DFT results

We ran N12 on Mn$_{3}$Ga$_{2}$Al$_{2}$ (100) (space group C2/m) (8.1 Å film) and found that its magnetization M is 1.07 μB per atom.
We ran DFT-r2SCAN on CdCo$_{2}$F$_{6}$ (space group P$\bar{3}$1m) and found that its magnetization M is 0.67 μB per atom.
When cubic cesium silver iron chloride (110) (14.3 Å film) is calculated with DFT-r2SCAN (remark: not the ground state), the magnetization M is 0.50 μB per atom.
When Ni$_{2}$SnO$_{4}$ (space group Fd$\bar{3}$m) is calculated with DFT-HSE06, the magnetization M is 0.57 μB per atom.
We ran DFT-r2SCAN on a (100) surface slab of HfMn$_{2}$P$_{2}$ (about 8 Å thick (on the ordered crystal's own axes), with Fe for the outermost Mn) (remark: doubtful) and found that its magnetization M is 0.21 μB per atom.
We ran rVV10+U+SOC on Cd$_{2}$CuP$_{2}$O$_{8}$ (space group P$\bar{1}$) and found that its magnetization M is 0.08 μB per atom.
We ran DFT (LDA) on the (100) surface of TaCo5 (space group Cmmm) (5.3 Å film) and found that its magnetization M is 0.98 μB per atom.
We ran DFT-r2SCAN on MnV$_{2}$B$_{4}$ (space group Imm2) and found that its magnetization M is 0.34 μB per atom.
We ran OFR2 on PrRu2P2 (space group #139) and found that its magnetization M is 0.44 μB per atom.
We ran DFT-HSE06 on the (10-10) surface of La2CrAl3 (space group P63/mmc) (9.9 Å film) and found that its magnetization M is 0.54 μB per atom.
When Cs2PuO2Cl4 (space group C2/m) is calculated with DFT-HSE06, the magnetization M is 0.22 μB per atom.
When Ir$_{6}$CoGa$_{5}$ (001) (space group Immm) (12.7 Å film) is calculated with DFT (LDA), the magnetization M is 0.17 μB per atom.
We ran PBEsol+SOC on Tl$_{2}$MnSnCl$_{6}$ (11$\bar{2}$0) (space group R$\bar{3}$) (3.7 Å film) (remark: not the ground state) and found that its magnetization M is 0.50 μB per atom.
We ran DFT-r2SCAN on NiNbO$_{4}$ (space group I4$_{1}$md) and found that its magnetization M is 0.17 μB per atom.
When a (010) film of Cs4RuO4 (about 13 Å thick (on the ordered crystal's own axes)) is calculated with DFT-r2SCAN, the magnetization M is 0.22 μB per atom.
When RhNi$_{3}$ (space group Pmmn) is calculated with DFT-PBEsol, the magnetization M is 0.74 μB per atom.
When PtCoNi6 (space group Pmm2) is calculated with DFT-r2SCAN, the magnetization M is 0.83 μB per atom.
When CoCuAl$_{5}$ (11$\bar{2}$0) (space group R3m) (7.0 Å film) is calculated with optPBE-vdW, the magnetization M is 0.15 μB per atom.
When NdCo2B2 (space group I4/mmm) is calculated with PBEsol+U, the magnetization M is 0.61 μB per atom. Experimentally, NdCo2B2 (I4/mmm) has a saturation moment per atom of 0.252 μB.
When L12 Fe$_{3}$Ni (111) (space group Pm$\bar{3}$m) (6.0 Å film) is calculated with optB86b-vdW, the magnetization M is 2.12 μB per atom.
When TlCrOsO$_{6}$ (11$\bar{2}$0) (space group P312) (7.6 Å film) is calculated with DFT-r2SCAN, the magnetization M is 0.11 μB per atom.
When sodium nickel oxide (110) (space group P2$_{1}$/c) (11.7 Å film) is calculated with DFT-r2SCAN, the magnetization M is 0.25 μB per atom.
When LuScMn2Ru2Si4 (space group C222) is calculated with DFT-r2SCAN, the magnetization M is 0.56 μB per atom.
We ran DFT-PBEsol on Mn2Rh3Sb (space group P-3m1) and found that its magnetization M is 1.55 μB per atom.